DFT results

1. B2 ScRu (Pm-3m): r²SCAN density of states within about 0.2 eV of the Fermi energy 0.824 states/eV per atom, ⟨v<sub>F</sub>⟩ 5.662 10⁵ m/s
2. orthorhombic ordered PtGe<sub>0.5</sub>Si<sub>0.5</sub> (Pmma), (001) plane strained biaxially by +2%: GGA-PBE density of states within about 0.2 eV of the Fermi energy 0.187 states/eV per atom
3. orthorhombic Al1 As4 Sc2 Y1 (Pmmm), at 5 gigapascals: GGA-PBEsol density of states within about 0.2 eV of the Fermi energy 0.134 states/eV per atom
4. GeZnSSe (Amm2): rev-vdW-DF2 density of states within about 0.2 eV of the Fermi energy 0.300 states/eV per atom, ⟨v<sub>F</sub>⟩ 4.706 10⁵ m/s
5. L12 MgAg<sub>3</sub> (Pm-3m), (001) plane strained biaxially by +1%: TPSS density of states within about 0.2 eV of the Fermi energy 0.289 states/eV per atom, ⟨v<sub>F</sub>⟩ 12.45 10⁵ m/s, energy difference ΔE with respect to the unstrained lattice 1.278 meV/atom, mean biaxial stress (tension positive) 0.996 GPa
6. Ni6GeSi2 (P-62m): GGA-PBE density of states within about 0.2 eV of the Fermi energy 0.375 states/eV per atom
7. L21 LuCu<sub>2</sub>In, at 15 gigapascals: GGA-PBE density of states within about 0.2 eV of the Fermi energy 0.309 states/eV per atom, ⟨v<sub>F</sub>⟩ 7.050 10⁵ m/s
8. AlB2-type VB<sub>2</sub> (P6/mmm), -0.8% axial strain in the [1-100] direction: GGA-PBE density of states within about 0.2 eV of the Fermi energy 0.413 states/eV per atom, ⟨v<sub>F</sub>⟩ 4.811 10⁵ m/s, energy difference ΔE with respect to the unstrained lattice 0.989 meV/atom, uniaxial stress (+ tensile, − compressive) -5.152 GPa
9. orthorhombic Ir1 Ni1 Si2 (Pmm2): GGA-PBE density of states within about 0.2 eV of the Fermi energy 0.287 states/eV per atom, ⟨v<sub>F</sub>⟩ 5.414 10⁵ m/s
10. CaF2-type NiSi<sub>2</sub>, at 1.5 gigapascals: r²SCAN density of states within about 0.2 eV of the Fermi energy 0.270 states/eV per atom, ⟨v<sub>F</sub>⟩ 6.628 10⁵ m/s
11. trigonal Ni2 Pd2 S1 Se1 Te2 (P3m1): GGA-PBEsol density of states within about 0.2 eV of the Fermi energy 0.588 states/eV per atom
12. monoclinic Ni3 Pd2 Pt1 Si3 (Pm), (001) plane strained biaxially by -1%: GGA-PBEsol density of states within about 0.2 eV of the Fermi energy 0.230 states/eV per atom
13. cubic Ag1 Cu2 Sn1 (Fm-3m), (001) plane strained biaxially by +0.75%: r²SCAN density of states within about 0.2 eV of the Fermi energy 0.208 states/eV per atom, ⟨v<sub>F</sub>⟩ 12.93 10⁵ m/s, energy difference ΔE with respect to the unstrained lattice 0.401 meV/atom, mean biaxial stress (tension positive) 0.484 GPa
14. tetragonal Al1 Li2 Pb1 (P4/mmm): GGA-PBE (remark: doubtful: the k-mesh, or the interpolation on it, may be too coarse) density of states within about 0.2 eV of the Fermi energy 0.297 states/eV per atom, ⟨v<sub>F</sub>⟩ 8.883 10⁵ m/s
15. HfZr2CN2 (Imm2), +3.6% shear strain between [001] and [100]: GGA-PBE density of states within about 0.2 eV of the Fermi energy 0.281 states/eV per atom, energy difference ΔE with respect to the unstrained lattice 9.968 meV/atom, shear stress 7.276 GPa
16. B2 CoGa, uniaxially strained by +1.6% along [111], zero transverse strain: r²SCAN density of states within about 0.2 eV of the Fermi energy 0.529 states/eV per atom, ⟨v<sub>F</sub>⟩ 2.573 10⁵ m/s, energy difference ΔE with respect to the unstrained lattice 2.540 meV/atom, uniaxial stress (+ tensile, − compressive) 5.411 GPa